With HSE06, we obtain for the In(Si)-Fe(i) associate in Si (charge +1, spin 2, about Cs symmetry, nucleus: In with 4 Si at 2.50 to 2.65 Å and 1 Fe at 2.77 Å, part of the defect, 2.77 Å from the atom with the most spin) (remark: the isotropic part lacks core polarization) a principal ¹¹⁵In hyperfine value (smallest in size) of -20.1 MHz, a principal ¹¹⁵In hyperfine value (middle in size) of 26.5 MHz and a principal ¹¹⁵In hyperfine value (largest in size) of -28.6 MHz.
Calculations on the N(i) defect in c-In2O3 (charge 0, spin 1/2, about C1 symmetry, nucleus: In with 5 O at 2.11 to 2.21 Å and 1 N at 2.40 Å, 2.4 Å from the atom with the most spin) with HSE06 (remark: the isotropic part lacks core polarization) yield a principal ¹¹⁵In hyperfine value (smallest in size) of 177 MHz, a principal ¹¹⁵In hyperfine value (middle in size) of 178 MHz and a principal ¹¹⁵In hyperfine value (largest in size) of 237 MHz.